First-principles data

Calculations on atomic P adlayer on Rh(211) (lateral cell area: 1.07 nm²) with rev-vdW-DF2 yield a ΔE_f per adsorbate at 13.1 nm^-2 vs. PH3(g) and H2(g), mean of -1.58 eV.

With rev-vdW-DF2, we obtain for cyclo[CH2CH2CH2CH2CH] adsorbed on Ir(211) (remark: this method missed its lab check) an E_form using CH4 gas and H2 gas as references of 2.74 eV.

Calculations on the gas-phase dissociative ionization e⁻ + InCl3(thf) → InCl2(thf)⁺ + Cl + 2 e⁻ (thf: tetrahydrofuran) with r2SCAN-D4//ωB97X-D3(BJ) (remark: not checked against measurements) yield a thermodynamic energy threshold E_thr at 0 K of 10.75 eV.

With DFT (r2SCAN), we obtain for Zn-site Co at the (11-20) prism-plane stacking fault in hexagonal OZn (P6_3mc, No. 186) (R = 1/2[1-101], q = 0) a μ(Co) at the nearest site to the fault plane of 2.60 μ_B and a local magnetic moment on Co in the bulk-like region away from the fault of 2.61 μ_B.

With r2SCAN on HSE06 geometries, we obtain for the In_Si–Zn_Si center in Si (charge 0, spin 1/2, about Cs symmetry, nucleus: Si with 3 Si at 2.33 to 2.37 Å and 1 Zn at 2.38 Å, with the most spin, mean of 2 alike) (remark: the cell is far too small for this state; the isotropic part lacks core polarization) an isotropic hyperfine constant a(²⁹Si) of -32.0 MHz and an anisotropic ²⁹Si hyperfine constant b (A∥ = a + 2b) of -12.5 MHz.

Calculations on gaseous Si(CF3)Cl2 (name: dichloro(trifluoromethyl)silicon) with binary-encounter-Bethe (BEB) theory on Hartree-Fock orbitals with an ωB97M-V threshold (remark: not checked against measurements) yield a maximum total EI cross section of 12.1 Å² and an electron energy at the ionization cross section maximum of 88 eV.

Calculations on one Ar atom in glassy HfO2 (most stable location in one simulation box, center-to-nearest-atom distance in undisturbed glass: 2.34 Å, shortest contact: Ar···O 2.57 Å) with r2SCAN+rVV10 (remark: not checked against measurements; a learned potential made the glass; bonds of the glass change) yield an incorporation energy E_inc (free-gas reference, negative means bound) of 1.58 eV and a ZPE correction to E_sol of 0.04 eV.

With harmonic transition-state theory on rev-vdW-DF2, we obtain for the splitting of cyclo[CH(SiH2)CHCHCHCH] into cyclo[CH(SiH)CHCHCHCH] and atomic hydrogen on silicon-terminated PtSi(011) (all species adsorbed, axes b < a < c) (remark: this method missed its lab check on barriers; the barrier may be too low, as DFT didn't follow the whole path) a decadic logarithm of the forward rate coefficient in s⁻¹ at 200 °C of 5.8, a decadic logarithm of the forward rate coefficient in s⁻¹ at 300 °C of 7.1, a decadic logarithm of the forward rate coefficient in s⁻¹ at 400 °C of 8.0 and a log10 k_b (s⁻¹ per site, unit coverages) at 300 °C of 5.2.

With rev-vdW-DF2, we obtain for an ordered monolayer of the carboxylic acid C13H10O2 (R-COOH → RCOO* + H*, R = biphenyl-4-yl, H* on a surface anion) on clean Cu2O(111) (coverage 3.23 molecules nm⁻², 1 per surface cell) (remark: this kind of calculation missed its lab check; such tilts were far too large; a non-stoichiometric surface may be more stable; protons moved, so the layer isn't quite the equation's product; includes a rearrangement of the surface) a chain tilt angle from the surface normal of 44 deg.

With LAK ΔSCF on r2SCAN geometries, we obtain for an O atom (neighbours Ga at 1.82 Å (which has 4 O), Ga at 1.91 Å (5 O), In at 2.15 Å (6 O)) in amorphous InGaO_x (In/Ga = 3/1) (quenched structure 4, no defects) (remark: not checked against measurements; a learned potential made the glass) an oxygen 1s core-level binding energy minus its mean value in the film without defects of -0.31 eV.

With LAK on r2SCAN geometries, we obtain for the O atom (of those within 4 Å) whose 1s level changes most at an O vacancy (charge 0) in amorphous In-Zn oxide (In:Zn = 1:3) (remark: such values missed their lab check; a learned potential made the glass; most sites may ionize in a larger cell; some sites aren't minima in HSE06; some sites include a lasting rearrangement of the glass) a size of the quadrupole coupling C_Q of ¹⁷O (mean over the 3 sites where it's bonded to 4 Zn) of 2.22 MHz.

Calculations on the gas-phase reaction SiMeCl3 + H2O → SiCl3(OH) + CH4 with ωB97M-V//PBE0-D3(BJ) in PySCF yield a 298 K reaction enthalpy of -89.2 kJ mol⁻¹.

Calculations on the reaction O-H* + Cu(acac)2 → O-Cu(acac)* + Hacac (first ligand exchange) on SiO2(101) surface (α-cristobalite) bearing 4.9 OH/nm² as single silanols (lateral cell area of 1.63 nm²) with rev-vdW-DF2//r2SCAN+rVV10 (remark: not checked against measurements) yield an E_ads before reaction (negative = bound) of -1.28 eV, an overall reaction energy, from separated reactants to separated products of 0.13 eV, an E(separated products, best site found) − E(separated reactants) of 0.06 eV, a ΔE_rxn from the separated reactants to the adsorbed products, prior to desorption of -0.89 eV and an E_des of the gaseous product of 1.02 eV.

With transition-state theory on CCSD(T)//PBE0-D3(BJ), we obtain for the gas-phase reaction Ta(iBu)F4 → TaHF4 + Me2C=CH2 (remark: not checked against measurements; the saddle lies below the separated products) a log10 of the high-pressure-limit unimolecular rate constant k∞ in s⁻¹ at 200 °C of -0.7, a log10 of the high-pressure-limit unimolecular rate constant k∞ in s⁻¹ at 300 °C of 1.6 and a log10 of the high-pressure-limit unimolecular rate constant k∞ in s⁻¹ at 400 °C of 3.3.

Calculations on gaseous IrO3⁻ (triplet, anion of: iridium trioxide) with B2GP-PLYP-D3(BJ)//ωB97X-D3(BJ) (remark: the singlet is spin-contaminated, so the true gap is probably about twice this) yield a ΔE(triplet → singlet) excluding zero-point energy of 0.42 eV.

Calculations on W_Ga in AsGa (defect density 1e20 cm-3, +1 charge state, 2 unpaired spins, 300 K, BTE-RTA, electron-phonon scattering not included) with r2SCAN + T-matrix and Boltzmann transport (remark: this method missed its lab check on dopants that give free carriers; the defect's scattering is probably a little low; leaves out scattering by the defect's spin or reorientation) yield a phonon frequency at 50% cumulative lattice thermal conductivity of 1.5 THz and a phonon mean-free-path threshold below which 50% of heat conduction occurs of 150 nm.